Computed values

Mg₄B₆O₁₂Se in I4̄3m, T/K = 600 by r2SCAN → wavenumber below which vibrational modes carry 50% of the heat current 79 cm^-1, wavenumber below which vibrational modes carry 90% of the heat current 515 cm^-1
CrGaSe₃ in Cmc2₁, T/K = 300 by r2SCAN+rVV10 → wavenumber below which vibrational modes carry 50% of the heat current 48 cm^-1, wavenumber below which vibrational modes carry 90% of the heat current 103 cm^-1
Mn₃ZnF₈ in C222, T/K = 300 by r2SCAN+U → wavenumber below which vibrational modes carry 50% of the heat current 51 cm^-1, wavenumber below which vibrational modes carry 90% of the heat current 154 cm^-1
Ca₂O₂F₂ in C2/m, T/K = 300 by r2SCAN → wavenumber below which vibrational modes carry 50% of the heat current 117 cm^-1, wavenumber below which vibrational modes carry 90% of the heat current 253 cm^-1
PdGeSe₃ in C2/m, T/K = 300 by r2SCAN+rVV10 → wavenumber below which vibrational modes carry 50% of the heat current 54 cm^-1, wavenumber below which vibrational modes carry 90% of the heat current 109 cm^-1
RbLu(SO4)2 in P2/c, at 300 K by r2SCAN → wavenumber below which vibrational modes carry 50% of the heat current 46 cm^-1, wavenumber below which vibrational modes carry 90% of the heat current 157 cm^-1
Ti₂BaF₁₀ in C2/c, T/K = 300 by r2SCAN → wavenumber below which vibrational modes carry 50% of the heat current 46 cm^-1, wavenumber below which vibrational modes carry 90% of the heat current 416 cm^-1
Tm₃NdS₆ in P2₁/m, T/K = 600 by r2SCAN → wavenumber below which vibrational modes carry 50% of the heat current 44 cm^-1, wavenumber below which vibrational modes carry 90% of the heat current 103 cm^-1
CaSr₂Se₃ in Immm, T/K = 300 by r2SCAN+rVV10 → wavenumber below which vibrational modes carry 50% of the heat current 67 cm^-1, wavenumber below which vibrational modes carry 90% of the heat current 120 cm^-1
MoIn₂SbO₈ in Cmmm, T/K = 600 by r2SCAN+U → wavenumber below which vibrational modes carry 50% of the heat current 89 cm^-1, wavenumber below which vibrational modes carry 90% of the heat current 233 cm^-1
tantalum digermanide in P6₂22, T/K = 300 by r2SCAN → wavenumber below which vibrational modes carry 50% of the heat current 69 cm^-1, wavenumber below which vibrational modes carry 90% of the heat current 143 cm^-1
Y₃LaSe₆ in P2₁/m, T/K = 300 by r2SCAN+rVV10 → wavenumber below which vibrational modes carry 50% of the heat current 45 cm^-1, wavenumber below which vibrational modes carry 90% of the heat current 114 cm^-1